Computed values

When the etch step (*O)SiF3 + CHF3(g) → *OCHF2 + SiF4(g) (CHF3 breaking the last Si-O back bond; once the site has reacted with 2 HF) on α-cristobalite SiO2(101) surface with a coverage of 4.9 F/nm² (cell area 1.63 nm²) is calculated with HSE06-D3(BJ)//r2SCAN+rVV10 (remark: r2SCAN+rVV10 missed its lab check on barriers), the forward barrier from the adsorbed state is 2.77 eV, the TS energy relative to isolated reactants is 2.62 eV, the activation energy of the reverse reaction starting from the adsorbed products is 2.78 eV and the overall Ea (max. rise from any state to a later one, incl. desorption) is 2.77 eV.
We ran HSE06-D3(BJ)//r2SCAN+rVV10 with a ωB97M-V cluster correction on the etch step (*Si)2(*SiCl)SiCl + H2O(g) + H2O(g) → (*Si)2(*SiCl)Si(OH) + HCl(g) + H2O(g) (H2O replacing Cl, with a second H2O as the proton's relay) on Si(100)-(2×1), with one Cl on each dimer atom (1.18 nm² cell) (remark: r2SCAN+rVV10 missed its lab check on barriers) and found that its forward barrier from the adsorbed state is 0.31 eV, its TS energy relative to isolated reactants is -0.08 eV, its activation energy of the reverse reaction starting from the adsorbed products is 0.42 eV and its overall Ea (max. rise from any state to a later one, incl. desorption) is 0.66 eV.